Calculated properties

formula & space group & case & theory & remark & result & measured \\
\hline
AlNbN2 & R-3m & - & DFT-LDA & - & average volume per atom 9.2 Å3/atom & - \\
lautite (CuAsS) & - & (100) surface, film 16.9 angstroms in thickness & GGA-PBEsol & - & electronic DOS in a window of about ±0.2 eV centered on the Fermi energy 0.065 states/eV per atom & - \\
Sc2InGaO6 & R3 & neutral gallium-on-indium antisite (Ga_In), 40-atom cell, μ_i = μ_i(pure element) & GGA-PBEsol & - & E_form -0.61 eV & - \\
K3NaTe2O6 & P-3 & - & HSE & - & theoretical energy band gap 4.81 eV & - \\
HgZnSSe & P3m1 & (11-20) surface, 6.1 Å film & optB88-vdW & - & electron affinity 4.47 eV & - \\
In6SbAs2P3 & P31m & (10-10) surface, 6.5 Å film & GGA-PBE & - & E_surf 0.45 J m-2 & - \\
sapphire (Al2O3) & - & phosphorus-for-oxygen substitution (P_O), 1 out of 24 & GGA-PBEsol & - & total spin magnetic moment of the cell 1 μB; maximum atom-resolved spin moment 0.594 μB & - \\
Ta3B2 & - & slab cut parallel to the (100) plane, thickness of about 9 Å, with substitution of the outermost Ta by Mo & GGA-PBEsol & - & electronic DOS in a window of about ±0.2 eV centered on the Fermi energy 0.598 states/eV per atom & - \\
Mg & Fm-3m & (311) surface, film 8.1 angstroms in thickness & PBEsol+D3(BJ) & doubtful: it includes the strain energy of another functional's geometry & E_surf 1.02 J m-2 & Mg (P63/mmc): mean surface energy = 0.79 J/m² \\
Fe2TeSO8F2 & C2 & - & GGA-PBEsol & not the ground state & magnetization M 0.71 μB per atom & - \\
TaNbAsP & Imm2 & Ge substituting for As, 1 in 9 & r²SCAN & - & electronic DOS in a window of about ±0.4 eV centered on the Fermi energy 0.232 states/eV per atom & - \\
Li & R-3m & biaxially strained by +2% in the (111) plane & DFT-LDA & - & electronic DOS in a window of about ±0.4 eV centered on the Fermi energy 0.456 states/eV per atom & - \\
YFe2Si2 & I4/mmm & - & GGA-PBEsol & - & electronic DOS in a window of about ±0.2 eV centered on the Fermi energy 0.886 states/eV per atom & - \\
B2 NiAl & Pm-3m & (110) surface, 14.2 Å film & GGA-PBEsol & - & E_surf 1.81 J m-2 & - \\
TiNbC2 & P4/mmm & (110) surface, film 6.6 angstroms in thickness & GGA-PBEsol & - & average nearest-neighbor distance 2.130 Å; distance between the top and bottom atomic planes of the slab 4.490 Å; smallest interatomic separation 2.072 Å & - \\
SnSi3 & C2/m & (100) surface, slab thickness 9.9 Å, H-passivated & GGA-PBEsol & - & electron affinity 3.78 eV & - \\
hexagonal La2O2S & - & (11-20) surface, film 10.2 angstroms in thickness & SevenNet-0 (machine-learned potential) & - & E_surf 0.81 J m-2 & - \\
TaNb3V2C6 & C2/m & (100) surface, film 4.6 angstroms in thickness & SevenNet-0 (machine-learned potential) & - & E_surf 2.86 J m-2 & - \\
Na2CdPb & F-43m & (110) surface, film 5.3 angstroms in thickness & PET-OMat-S (machine-learned potential) & - & E_surf 0.24 J m-2 & - \\
β-Sn3N4 & - & - & HSEsol & - & theoretical largest gap near E_F 1.000 eV; theoretical energy of the lowest unoccupied state relative to the highest occupied state 1.000 eV & Sn3N4 (γ, spinel, Fd-3m): band gap = 1.55 eV \\
Fe2PtNi3 & P4/mmm & - & GGA-PBEsol & - & cell parameter a 2.564 Å; lattice constant c 10.57 Å; D_calc 11.53 g/cm^3; average nearest-neighbor distance 2.493 Å; smallest interatomic separation 2.478 Å & - \\
GeSe2 & Fdd2 & - & HSE06@PBE & - & theoretical E_g^dir 2.502 eV & GeSe2 (P21/c): band gap = 2.5 eV (crystalline) \\
zinc-blende GaSb & F-43m & (110) surface, 13.2 Å film & GGA-PBE & - & theoretical energy band gap 0.39 eV & bulk GaSb (sphalerite, F-43m): band gap = 0.7 eV \\
BaScO2F & P4/mmm & - & DFT-LDA & - & average volume per atom 13.8 Å3/atom & - \\